DFT results

tantalum niobium carbide Ta$_4$Nb$_3$C$_7$ (R-3m, rhombohedral)
functional: r2SCAN meta-GGA
formation enthalpy: -0.73 eV per atom

Ag$_2$HgSiSe$_3$Te (Cm, monoclinic)
functional: DFT-LDA
remark: doubtful: it includes the strain energy of another functional's geometry
formation enthalpy: -0.14 eV per atom

CsCuBi2S4 (Cmcm)
functional: DFT (PBEsol)
formation enthalpy: -0.60 eV per atom

Sr2MoW3S12 (C2)
functional: DFT (PBEsol)
formation enthalpy: -0.84 eV per atom

intermetallic ScPd$_7$Ga$_2$ (I4/mmm, tetragonal)
functional: r2SCAN+SOC
remark: doubtful: it includes the strain energy of another functional's geometry
formation enthalpy: -0.69 eV per atom

ilmenite SnTiO$_3$
functional: rVV10
formation enthalpy: -2.52 eV per atom

intermetallic Pt$_5$In$_3$ (Pbam, orthorhombic)
functional: r2SCAN meta-GGA
formation enthalpy: -0.50 eV per atom

intermetallic Ca$_8$PtIn$_2$ (C2/m, monoclinic)
functional: AM05
remark: doubtful: it includes the strain energy of another functional's geometry
formation enthalpy: -0.39 eV per atom